Computed values

GaTiTaO6 (P42nm) by r²SCAN → formation enthalpy -2.88 eV/atom